DFT results

* Ba₂Zr₇O₁₆ in R3̄, rhombohedral, Ba interstitial (Baᵢ), at the chemical potential limit most favorable to the defect: r2SCAN with HSE06 band edges (remark: further charges may be stable) formation energy with Fermi level in mid gap 3.66 eV
* NdEr3S6 in P21/m, interstitial Nd, in the growth that favours it most: r2SCAN with HSE06 band edges (remark: further charges may be stable) formation energy with Fermi level in mid gap 0.45 eV
* Sc₆WO₁₂ in R3̄, rhombohedral, Nb dopant on a W site (Nb_W), at the chemical potential limit most favorable to the defect: r2SCAN with HSE06 band edges formation energy with Fermi level in mid gap 0.28 eV
* ordered In₁.₅Ga₀.₅O₃ in R3̄, rhombohedral, Cl dopant on an O site (Cl_O), 18f position, fractional coordinates 0.02, 0.2, 0.4, synthesis conditions most favouring the defect: r2SCAN with HSE06 band edges (remark: further charges may be stable) formation energy with Fermi level in mid gap 0.09 eV
* Pb4Zr3TiO12 in P1, Al on Ti's site, in the growth that favours it most: r2SCAN with HSE06 band edges formation energy with Fermi level in mid gap 0.08 eV
* chalcopyrite BeSiN₂ in I4̄2d, tetragonal, P dopant on a Si site (P_Si), at the chemical potential limit most favorable to the defect: r2SCAN with HSE06 band edges formation energy with Fermi level in mid gap -0.48 eV
* Ba₂Si₃O₈ in P2₁, monoclinic, H interstitial (Hᵢ), at the chemical potential limit most favorable to the defect: r2SCAN with HSE06 band edges formation energy with Fermi level in mid gap 0.85 eV
* rhombohedral SmOF, O-on-F antisite (O_F), at the chemical potential limit most favorable to the defect: r2SCAN with HSE06 band edges formation energy with Fermi level in mid gap -0.55 eV
* chalcopyrite CuBSe₂ in I4̄2d, tetragonal, B interstitial (Bᵢ), at the chemical potential limit most favorable to the defect: r2SCAN with HSE06 band edges (remark: further charges may be stable) formation energy with Fermi level in mid gap 3.22 eV
* tetragonal BaTiO₃ in P4mm, tetragonal, Hf dopant on a Ba site (Hf_Ba), at the chemical potential limit most favorable to the defect: r2SCAN with HSE06 band edges (remark: further charges may be stable; By its imaginary polar vibration the perfect crystal would distort at 0 K, and these numbers are for the undistorted form) formation energy with Fermi level in mid gap -1.29 eV
* K2(OH)Br in P21/m, interstitial K, in the growth that favours it most: r2SCAN with HSE06 band edges formation energy with Fermi level in mid gap -0.21 eV
* CaV₂O₆ in C2/m, monoclinic, Ca interstitial (Caᵢ), at the chemical potential limit most favorable to the defect: r2SCAN with HSE06 band edges (remark: further charges may be stable) formation energy with Fermi level in mid gap -0.30 eV
* Ba₂YTaO₆ in Fm3̄m, cubic, La dopant on a Ba site (La_Ba), at the chemical potential limit most favorable to the defect: r2SCAN with HSE06 band edges (remark: further charges may be stable; The perfect crystal gains by a distortion that a defect or a carrier set off in another calculation, so it is probably unstable at 0 K, and these numbers are for the undistorted form) formation energy with Fermi level in mid gap -0.94 eV
* orthorhombic Cu₂ZnSiS₄, Mn dopant on a Zn site (Mn_Zn), at the chemical potential limit most favorable to the defect: r2SCAN with HSE06 band edges formation energy with Fermi level in mid gap -0.01 eV
* okayamalite (Ca₂SiB₂O₇), Ge dopant on a B site (Ge_B), at the chemical potential limit most favorable to the defect: r2SCAN with HSE06 band edges formation energy with Fermi level in mid gap 1.79 eV
* NaBa₄Sb₃O₁₂ in Im3̄m, cubic, Na-on-Ba antisite (Na_Ba), at the chemical potential limit most favorable to the defect: r2SCAN with HSE06 band edges (remark: further charges may be stable) formation energy with Fermi level in mid gap 1.43 eV
* AgIn₃P₂Se₂ in P4̄m2, tetragonal, Gd dopant on an Ag site (Gd_Ag), at the chemical potential limit most favorable to the defect: r2SCAN+rVV10 with HSE06 band edges (remark: further charges may be stable) formation energy with Fermi level in mid gap 1.22 eV
* TiGeO4 in Cmmm, V on Ti's site, in the growth that favours it most: r2SCAN with HSE06 band edges formation energy with Fermi level in mid gap -0.33 eV
* Bi₂O₂(SeO₄) in Ccce, orthorhombic, Pb dopant on a Bi site (Pb_Bi), μi fixed by the host's decomposition phases: r2SCAN with HSE06 band edges (remark: further charges may be stable) formation energy with Fermi level in mid gap 0.50 eV
* La₂(SeO₃)₃ in Pnma, orthorhombic, Ca dopant on a La site (Ca_La), at the chemical potential limit most favorable to the defect: r2SCAN with HSE06 band edges formation energy with Fermi level in mid gap -0.06 eV
* Ba₃Al(BO₃)₃ in R3̄, rhombohedral, Nd dopant on a Ba site (Nd_Ba), at the chemical potential limit most favorable to the defect: r2SCAN with HSE06 band edges formation energy with Fermi level in mid gap 0.38 eV
* open-framework Si (Si24) in Cmcm, orthorhombic, substitutional P impurity (P_Si), 8f position, fractional coordinates 0, 0.03, 0.09, synthesis conditions most favouring the defect: r2SCAN with HSE06 band edges (remark: further charges may be stable) formation energy with Fermi level in mid gap 0.46 eV
* pseudowollastonite-type BaGeO₃ in C2/c, monoclinic, Cl dopant on an O site (Cl_O), 8f position, fractional coordinates 0.22, 0.41, 0.39, synthesis conditions most favouring the defect: r2SCAN with HSE06 band edges formation energy with Fermi level in mid gap 1.14 eV
* BaAg2O2 in I41/amd, La on Ba's site, in equilibrium with the phases into which the crystal would decompose: r2SCAN with HSE06 band edges (remark: further charges may be stable) formation energy with Fermi level in mid gap 1.17 eV